Calculations on face-centered cubic Ag(111) on orthorhombic CaH2(100) with r2SCAN+rVV10 yield a closest atomic contact across the interface of 1.84 Å and an interfacial dipole energy of 1.35 eV. With r2SCAN+rVV10, we obtain for hexagonal VB2(10-11) on cubic CdS(110) a closest atomic contact across the interface of 1.87 Å and an interfacial dipole energy of 0.498 eV. Calculations on P63/mcm Zr5Si3(10-10) on Pnma MoO3(100) with r2SCAN+rVV10 yield a closest atomic contact across the interface of 2.01 Å and an interfacial dipole energy of -2.73 eV. With r2SCAN+rVV10, we obtain for fluorite-type DyH2(111) on hexagonal La(0001) a closest atomic contact across the interface of 2.46 Å and a contact potential difference V_CPD of -0.514 eV. Calculations on P213 RhSi(110) on F-43m InP(110) with r2SCAN+rVV10 yield a closest atomic contact across the interface of 2.21 Å and an interfacial dipole energy of 0.593 eV. Calculations on hexagonal LaCu2(0001) on orthorhombic PbO(100) with r2SCAN+rVV10 yield a closest atomic contact across the interface of 2.93 Å and an interfacial dipole energy of 0.351 eV. With r2SCAN+rVV10, we obtain for cubic NiAl(110) on wurtz-stannite Cu2HgSiS4(010) a closest atomic contact across the interface of 2.26 Å and an interfacial dipole energy of 0.131 eV. Calculations on WC-type MoP(10-10) on cubic CaS(100) with r2SCAN+rVV10 yield a closest atomic contact across the interface of 2.15 Å and an interfacial dipole energy of 1.47 eV. Calculations on β-Mo2N(001) on cubic CoO(100) with r2SCAN+rVV10 yield a closest atomic contact across the interface of 2.09 Å and an interfacial dipole energy of 0.551 eV. Calculations on face-centered cubic Ag(111) on rhombohedral RbNdO2(10-14) with r2SCAN+rVV10 yield a closest atomic contact across the interface of 2.34 Å and an interfacial dipole energy of 2.20 eV. With r2SCAN+rVV10, we obtain for rock-salt MgO(100) on cubic ZnAl2O4(100) a closest atomic contact across the interface of 1.84 Å and an interfacial dipole energy of -1.58 eV. Calculations on cubic CoSi2(111) on cubic ScN(100) with r2SCAN+rVV10 yield a closest atomic contact across the interface of 1.84 Å and an interfacial dipole energy of 2.09 eV.